Simulation summary

[r²SCAN] orthorhombic Pd6PH2 (P2221): r2SCAN λ⟨ω²⟩ with spin-orbit correction where applied = 659 meV², logarithmic moment ω_log of the Eliashberg spectral function at the r2SCAN level, after any spin-orbit correction = 21.1 meV
[r2SCAN+U] Ag3CuO2 (R-3m): E_form = -0.30 eV/atom
[derived from AMSET without the carriers' screening of phonons (r2SCAN's bands fitted to HSE06's, with spin-orbit coupling), and from the phonons' Boltzmann equation (r2SCAN)] tetragonal GaCuGeTe4 (I-4), temperature: 300: dimensionless figure of merit at 600 K, optimised over electron concentration, with the phonon thermal conductivity scaled from 300 K = 0.4
[r²SCAN] tetragonal ZrZnGa4Al10 intermetallic (P4/mmm): E_form = -0.08 eV/atom
[r²SCAN] K3Sr2P (R-3m), (0001) surface: surface energy per unit area = 0.12 J/m2
[r²SCAN] Fe2CoNi (P2/m), (11-3) surface: work function = 4.85 eV
[r²SCAN] cubic strontium gold antimonide (Sr2AuSb) (Fm-3m): volumetric mass density = 6.69 g/cc, cohesive energy per atom = 3.46 eV/atom
[r2SCAN+rVV10] tetragonal thallium monosulfide (301) surface (I4/mcm): surface energy per unit area = 0.41 J/m2
[r2SCAN, for the best-conducting or the mean polarisation] orthorhombic Sc18C2O6N9H (Pmmm) (remark: above a zero of ε1 at 1.77 eV that is too damped to count): lowest plasmon energy (best-conducting or mean polarization) = 13.32 eV
[r²SCAN] tetragonal Pb2Nd2Ca4CO (P4/mmm): atomic volume = 24.6 Å³/atom
[r²SCAN] Be4SiC3 (P-4m2): TD-DFT reflectivity R at λ = 58.4 nm = 41.9 %, TD-DFT reflectivity R at λ = 30.4 nm = 0.84 %, absorption length at 58.4 nm (TDDFT) = 9.2 nm, absorption length at 30.4 nm (TDDFT) = 57.8 nm
[HSE] rhombohedral ordered Sn0.5Si0.5F3 (R-3m): calculated direct band gap = 6.70 eV, calculated band gap with SOC = 6.34 eV
[r2SCAN+rVV10] cubic SbNOF6 (Pa-3): calculated direct band gap = 3.47 eV
[r²SCAN] orthorhombic barium platinum arsenide (Ba3Pt4As4) (Immm), (015) slab: work function = 3.64 eV
[HSE] PbTbF5 (P3m1) (remark: 4f levels left out): calculated direct band gap = 6.29 eV
[r2SCAN's bands fitted to HSE06's (with spin-orbit coupling)] AlTe (P63/mmc), temperature: 600, bands: hse06, carriers: holes, doping: 19: HSE06 band gap of the underlying bands, including spin–orbit coupling = 1.03 eV
[HSE06 with independent particles, at long wavelengths] orthorhombic molybdenum trioxide (Pna21), wavelength: 193: zero-frequency refractive index n(0) from HSE06 bands in the IPA = 2.27, long-wavelength birefringence in the independent-particle approximation with HSE06 bands = 0.192 [experimental value: MoO3 (Pnma): refractive index 2.3]
[r2SCAN+rVV10] rhombohedral AlGe8As (R3m): atomic volume = 22.7 Å³/atom
[r²SCAN] orthorhombic TaCu3Se2S2 (Cmm2): E_form = -0.66 eV/atom
[HSE06+D3] HfCl2 (P63/mmc): calculated band gap = 1.33 eV
[Boltzmann equation in the hybrid HSE06] tetragonal potassium cobalt oxide (KCoO2) (P4/nmm), temperature: 300: average fractional linewidth Γ/ω at T = 300 K from the HSE06 phonon BTE = 2.00 %, coherence fraction κ_C/κ_L at 300 K (HSE06, BTE) = 3.00 %
[r²SCAN] CsRu2P2 (I4/mmm): Fermi velocity (RMS average) = 4.45 10⁵ m/s, plasma frequency for light polarized along a = 3.74 eV, plasma frequency along the b axis = 3.74 eV, c-axis plasma frequency = 1.18 eV, ω_p,mid/ω_p,min = 3.2
[r²SCAN] hexagonal OsBe intermetallic (P-6m2), (11-21) slab: work function = 4.89 eV
[r²SCAN] cubic aluminum zirconium nitride (AlZr6N8) (Fm-3m): B_0 = 247 GPa